Simulation summary

formula, symmetry, case, experimental value, theory, remark, result
Zr2N, #194, spin polarisation off, -, r2SCAN, -, volume 16 Å^3/atom
CuHgPo2, #166, -, -, r²SCAN+rVV10, -, magnetic moment 0.0 μB per atom
FeV2O4, I41/amd, -, "FeV2O4 (spinel, Fd-3m): saturation moment per atom 0.279 μB (4.2 K)", r²SCANh, -, maximum atomic magnetic moment μ_max 3.30 Bohr magnetons; μ_0M_s 0.00 T; min(E_non-FM) − EFM -51 meV per magnetic atom
MgSnSb2, #160, -, -, r²SCAN+rVV10, -, incompressibility 39 GPa
HfSnMoTe6, P-1, -, -, r²SCAN+rVV10, the magnetic order is undecided, maximum atomic magnetic moment μ_max 0.44 Bohr magnetons; μ_0M_s 0.01 T; spin polarization ratio at the Fermi energy (absolute value) 13 %; min(E_non-FM) − EFM 0.0 meV per magnetic atom
LiZn3PN4, P-43m, -, -, r2SCAN, -, volume 10 Å^3/atom
Sr4FeCu2ZnGe4, #156, -, -, r2SCAN, -, min(E_non-FM) − EFM -105 meV per magnetic atom
RhVS4, Pnma, -, -, HSE06+D3, the magnetic order is undecided, maximum atomic magnetic moment μ_max 1.68 Bohr magnetons; μ_0M_s 0.24 T; min(E_non-FM) − EFM 1 meV per magnetic atom
GdCuZn2Cr8S16, #160, (11-20) slab, -, r2SCAN, -, γ_surf 0.9 J m⁻²
CoP2, P21/c, -, -, r2SCAN, -, energy of cohesion 4.34 eV atom⁻¹
Ni3WO6, #146, -, -, r²SCAN+U, -, modulus of rigidity 79 GPa; Young modulus 208 GPa
Mn2GeSe5, P-3m1, -, -, r²SCAN+rVV10, -, volume 23 Å^3/atom
FeNi3, #139, -, -, r2SCAN, -, density 8.88 g/cc; energy relative to competing phases 32 meV/atom; energy of cohesion 4.75 eV atom⁻¹; D(EF) 0.98 per eV per atom
HfRu2Se6, C2/m, -, -, r²SCAN+rVV10, -, magnetic moment 0.0 μB per atom
Ga8C, Fmm2, -, -, r2SCAN, -, magnetic moment 0.0 μB per atom
Mn2GeWO6, #2, -, -, r²SCAN+U, -, modulus of rigidity 55 GPa; Young modulus 147 GPa